First-principles data

Formula; Space group; System; Theory; Remark; Result
Na4SiO4; P-421c; (110) surface; DFT (r2SCAN); -; E_surf 0.41 J m-2
Cu3Be5Fe2O5; P3m1; -; DFT (r2SCAN); -; calculated E_gap 0.00 eV
FeRuGe3(112) surface; P-4c2; -; PET-MAD, on structures that it relaxed and DFT didn't; on (112), next to Fe and Ru; dissociative adsorption energy of H2 with fragments on neighboring sites, relaxed and evaluated with a machine-learned potential -0.67 eV
CaAu2Ge2; I4/mmm; -; DFT (r2SCAN); -; magnetic moment 0.00 μB per atom
ordered GaSe0.5S0.5(011) surface; Pmn21; -; r2SCAN+rVV10; -; E_surf 0.49 J m-2
Zn2PCl; I-42d; -; derived from HSE06, and from the study of doping limits (r2SCAN, against HSE06's band edges); -; energy span from the hole-doping limit to the electron-doping limit 0.99 eV
HgCdZn2Ti9N8; R3m; -; DFT (r2SCAN); -; "volumetric mass density 6.81 g cm⁻³; formation energy with respect to competing phases 19 meV/atom; cohesion energy 5.55 eV per atom; density of states at the Fermi energy 0.46 per eV per atom"
NdB3N4(0001) surface; P-62c; -; DFT (r2SCAN); -; E_surf 0.81 J m-2